compound & case & method & remark & Ru–N bond length of the newly formed bond in the product [Å] \\
\hline
amorphous Si2N2O surface model with NH2, OH and NH groups at respective areal densities of 1.7, 3.4 and 3.4 nm⁻² & reaction N-H* + RuCp2 → N-Ru(C5H5)* + CpH (RuCp2 = bis(cyclopentadienyl)ruthenium), 1.18 nm² of surface per supercell & r²SCAN+rVV10 & its edge-sharing tetrahedra may be unusually reactive; one patch of a glass that a learned potential made; the slab has a lower form & 1.96 \\
aminated monoclinic HfO2(001), with 3.8 bridging NH2 and 3.8 bridging OH per nm² & reaction N-H* + Ru(EtCp)2 → N-Ru(EtCp)* + EtCpH (Ru(EtCp)2 = bis(ethylcyclopentadienyl)ruthenium), 1.06 nm² cell & r²SCAN+rVV10 & the slab has a lower form & 2.02 \\